{"compound": "LiRuGa2", "space_group": "Fm-3m, No. 225", "system": "(110) single crystal, in-plane transport perpendicular to [1-10], fully diffuse surface scattering (p = 0)", "method": "r²SCAN + a Boltzmann size-effect model", "remark": "not checked against measurements; its bulk resistivity comes from a calculation that missed its lab check", "thin-film resistivity at 295 K and 5 nm thickness [μΩ-cm]": 32.4, "thin-film resistivity at 295 K and 10 nm thickness [μΩ-cm]": 27.7, "thin-film resistivity at 295 K and 20 nm thickness [μΩ-cm]": 25.4}
{"compound": "hexagonal Pd2Si", "system": "(0001) single crystal, in-plane transport perpendicular to [11-20], fully diffuse surface scattering (p = 0)", "method": "r²SCAN + a Boltzmann size-effect model", "remark": "not checked against measurements; its bulk resistivity comes from a calculation that missed its lab check; the phonons aren't converged", "thin-film resistivity at 295 K and 5 nm thickness [μΩ-cm]": 53.4, "thin-film resistivity at 295 K and 10 nm thickness [μΩ-cm]": 38.9, "thin-film resistivity at 295 K and 20 nm thickness [μΩ-cm]": 31.4}
{"compound": "B19 MoIr", "system": "(011) single crystal, transport along [100], fully diffuse surface scattering (p = 0)", "method": "r²SCAN + a Boltzmann size-effect model", "remark": "not checked against measurements; its bulk resistivity comes from a calculation that missed its lab check; the phonons aren't converged", "thin-film resistivity at 295 K and 5 nm thickness [μΩ-cm]": 17.2, "thin-film resistivity at 295 K and 10 nm thickness [μΩ-cm]": 14.3, "thin-film resistivity at 295 K and 20 nm thickness [μΩ-cm]": 12.7}
{"compound": "Ti2AlN MAX phase", "system": "no grain boundaries, completely diffuse surface scattering, orientation average", "method": "RPBE + a Boltzmann size-effect model", "remark": "not checked against measurements; its bulk resistivity comes from a calculation that missed its lab check", "thin-film resistivity at 295 K and 5 nm thickness [μΩ-cm]": 35.1, "thin-film resistivity at 295 K and 10 nm thickness [μΩ-cm]": 27.8, "thin-film resistivity at 295 K and 20 nm thickness [μΩ-cm]": 24.0, "thin-film resistivity at 295 K and 50 nm thickness [μΩ-cm]": 21.8}
{"compound": "AuAl", "space_group": "P21/m, No. 11", "system": "no grain boundaries, completely diffuse surface scattering, orientation average", "method": "RPBE + a Boltzmann size-effect model", "remark": "not checked against measurements; its bulk resistivity comes from a calculation that missed its lab check", "thin-film resistivity at 295 K and 5 nm thickness [μΩ-cm]": 29.0, "thin-film resistivity at 295 K and 10 nm thickness [μΩ-cm]": 21.5, "thin-film resistivity at 295 K and 20 nm thickness [μΩ-cm]": 17.6, "thin-film resistivity at 295 K and 50 nm thickness [μΩ-cm]": 15.2}
{"compound": "WRh3", "space_group": "P63/mmc, No. 194", "system": "(10-10) single crystal, in-plane transport perpendicular to [0001], fully diffuse surface scattering (p = 0)", "method": "r²SCAN + a Boltzmann size-effect model", "remark": "not checked against measurements; its bulk resistivity comes from a calculation that missed its lab check", "thin-film resistivity at 295 K and 5 nm thickness [μΩ-cm]": 37.3, "thin-film resistivity at 295 K and 10 nm thickness [μΩ-cm]": 30.3, "thin-film resistivity at 295 K and 20 nm thickness [μΩ-cm]": 26.5}
{"compound": "Cu3Au-type HfRh3", "system": "no grain boundaries, completely diffuse surface scattering, orientation average", "method": "RPBE + a Boltzmann size-effect model", "remark": "not checked against measurements; its bulk resistivity comes from a calculation that missed its lab check", "thin-film resistivity at 295 K and 5 nm thickness [μΩ-cm]": 21.3, "thin-film resistivity at 295 K and 10 nm thickness [μΩ-cm]": 17.3, "thin-film resistivity at 295 K and 20 nm thickness [μΩ-cm]": 15.3, "thin-film resistivity at 295 K and 50 nm thickness [μΩ-cm]": 14.1}
{"compound": "CuS2", "space_group": "Pnnm, No. 58", "system": "no grain boundaries, completely diffuse surface scattering, orientation average", "method": "PBEsol + a Boltzmann size-effect model", "remark": "not checked against measurements; its bulk resistivity comes from a calculation that missed its lab check", "thin-film resistivity at 295 K and 5 nm thickness [μΩ-cm]": 32.3, "thin-film resistivity at 295 K and 10 nm thickness [μΩ-cm]": 26.0, "thin-film resistivity at 295 K and 20 nm thickness [μΩ-cm]": 22.8, "thin-film resistivity at 295 K and 50 nm thickness [μΩ-cm]": 21.0}
{"compound": "Zr2Si", "space_group": "I4/mcm, No. 140", "system": "(001) single crystal, in-plane transport perpendicular to [100], fully diffuse surface scattering (p = 0)", "method": "r²SCAN + a Boltzmann size-effect model", "remark": "not checked against measurements; its bulk resistivity comes from a calculation that missed its lab check", "thin-film resistivity at 295 K and 5 nm thickness [μΩ-cm]": 58.7, "thin-film resistivity at 295 K and 10 nm thickness [μΩ-cm]": 45.9, "thin-film resistivity at 295 K and 20 nm thickness [μΩ-cm]": 38.6}
{"compound": "C54-TiSi2", "system": "averaged over crystal orientations, single-crystalline, specularity p = 0, a shortest and c longest axis", "method": "PBEsol + a Boltzmann size-effect model", "remark": "not checked against measurements; its bulk resistivity comes from a calculation that missed its lab check", "thin-film resistivity at 295 K and 5 nm thickness [μΩ-cm]": 22.6, "thin-film resistivity at 295 K and 10 nm thickness [μΩ-cm]": 16.8, "thin-film resistivity at 295 K and 20 nm thickness [μΩ-cm]": 13.7, "thin-film resistivity at 295 K and 50 nm thickness [μΩ-cm]": 11.8}
{"compound": "D011 Al3Ni", "system": "(100) single crystal, transport along [001], fully diffuse surface scattering (p = 0)", "method": "r²SCAN + a Boltzmann size-effect model", "remark": "not checked against measurements; its bulk resistivity comes from a calculation that missed its lab check", "thin-film resistivity at 295 K and 5 nm thickness [μΩ-cm]": 28.8, "thin-film resistivity at 295 K and 10 nm thickness [μΩ-cm]": 22.2, "thin-film resistivity at 295 K and 20 nm thickness [μΩ-cm]": 18.6}
{"compound": "cubic Laves phase HfMo2", "system": "(110) single crystal, transport along [1-10], fully diffuse surface scattering (p = 0)", "method": "r²SCAN + a Boltzmann size-effect model", "remark": "not checked against measurements; its bulk resistivity comes from a calculation that missed its lab check", "thin-film resistivity at 295 K and 5 nm thickness [μΩ-cm]": 22.2, "thin-film resistivity at 295 K and 10 nm thickness [μΩ-cm]": 17.2, "thin-film resistivity at 295 K and 20 nm thickness [μΩ-cm]": 14.5}
{"compound": "HfCo2Si2", "space_group": "I4/mmm", "system": "(110) top surface, current in that plane and perpendicular to [1-10], single crystal with fully diffuse surfaces", "method": "r²SCAN + a Boltzmann size-effect model", "remark": "not checked against measurements; its bulk resistivity comes from a calculation that missed its lab check", "thin-film resistivity at 295 K and 5 nm thickness [μΩ-cm]": 13.9, "thin-film resistivity at 295 K and 10 nm thickness [μΩ-cm]": 10.8, "thin-film resistivity at 295 K and 20 nm thickness [μΩ-cm]": 9.13}
{"compound": "CsCl-type IrAl", "system": "no grain boundaries, completely diffuse surface scattering, orientation average", "method": "r²SCAN+SOC + a Boltzmann size-effect model", "remark": "not checked against measurements; its bulk resistivity comes from a calculation that missed its lab check", "thin-film resistivity at 295 K and 5 nm thickness [μΩ-cm]": 27.0, "thin-film resistivity at 295 K and 10 nm thickness [μΩ-cm]": 17.5, "thin-film resistivity at 295 K and 20 nm thickness [μΩ-cm]": 12.0, "thin-film resistivity at 295 K and 50 nm thickness [μΩ-cm]": 7.89}
{"compound": "NbPd2", "space_group": "Immm, No. 71", "system": "(010) single crystal, in-plane transport perpendicular to [100], fully diffuse surface scattering (p = 0)", "method": "r²SCAN + a Boltzmann size-effect model", "remark": "not checked against measurements; its bulk resistivity comes from a calculation that missed its lab check", "thin-film resistivity at 295 K and 5 nm thickness [μΩ-cm]": 40.6, "thin-film resistivity at 295 K and 10 nm thickness [μΩ-cm]": 31.0, "thin-film resistivity at 295 K and 20 nm thickness [μΩ-cm]": 25.7}
{"compound": "YAu2Si2", "space_group": "I4/mmm, No. 139", "system": "(111) single crystal, in-plane transport perpendicular to [1-10], fully diffuse surface scattering (p = 0)", "method": "r²SCAN + a Boltzmann size-effect model", "remark": "not checked against measurements; its bulk resistivity comes from a calculation that missed its lab check", "thin-film resistivity at 295 K and 5 nm thickness [μΩ-cm]": 31.7, "thin-film resistivity at 295 K and 10 nm thickness [μΩ-cm]": 24.9, "thin-film resistivity at 295 K and 20 nm thickness [μΩ-cm]": 21.2}